{"formula": "tetragonal V8N(100) deposited on cubic Ge(100)", "xc": "r2SCAN+rVV10 with HSE06 band edges", "remark": "this method failed a lab check: a barrier's change between two metals on one substrate", "n-SBH [eV]": 0.612, "p-SBH [eV]": 0.0585}
{"formula": "Fm-3m Ir2P(100) on Fd-3m Si(100)", "xc": "r2SCAN+rVV10 with HSE06 band edges", "remark": "this method failed a lab check: a barrier's change between two metals on one substrate", "n-SBH [eV]": 0.514, "p-SBH [eV]": 0.602}